Computed values

| formula | system | theory | Hirshfeld charge on the Mo in the product [e] | Hirshfeld charge on the Si at the reaction site in the product [e] |
|---|---|---|---|---|
| gas-phase reaction MoO2Br2 + cyclo[OSiH2OSiH2OSiH2] → MoO2(OSiH2OSiH2OSiH2Br)Br | second reactant: a molecular model of a siloxane ring of three Si; surface modeled: silica | ωB97X-D3(BJ) | 0.91 | 0.41 |